Simulation summary

Within PBEsol on HSE06 geometries, the vacancy–gallium complex (V_Al–Ga_Al) in wurtzite aluminum nitride (charge -1, spin 1, about C1 symmetry, nucleus: N with 3 Al at 1.80 to 1.82 Å, 3.45 Å from the atom with the most spin) is found to have an isotropic part of the nitrogen-14 hyperfine tensor of 3.21 MHz, a ¹⁴N anisotropic hyperfine constant b (A∥ = a + 2b) of 4.08 MHz, a CQ(¹⁴N) of 0.94 MHz and a net spin within the atom's Voronoi cell of 0.186 electrons.